Computed values

formula & space group & case & functional & remark & result \\
\hline
Ge2Te3 & - & Al substituting for Ge (4-fold site) in a sheet, 25% Al & BLYP & - & N(E) within ~0.4 eV of E$_F$ 0.706 states/eV per atom \\
ordered AlP$_{0.4}$As$_{0.6}$ & C2 & point defect Se$_{\mathrm{As}}$ (site 1 of 2), x_Se = 16.7% & HSE & doubtful: differences from other cells or methods may come from unequal k-meshes, smearings or other settings & calculated widest band gap in the vicinity of the Fermi level 2.060 eV \\
TiNbNi$_2$Si$_4$ & P4mm & point defect As$_{\mathrm{Si}}$ (site 2 of 3), 1 out of 16 & GGA-PBEsol & - & lattice parameter a 3.551 Å; unit-cell parameter c 8.485 Å; mean distance between the dopant and its 4 nearest neighbours 2.357 Å; volume change per atom 0.663 % \\
SrAu$_2$ZnSn & I$\bar{4}$m2 & - & r²SCAN & - & lattice parameter a 4.435 Å; unit-cell parameter c 11.79 Å \\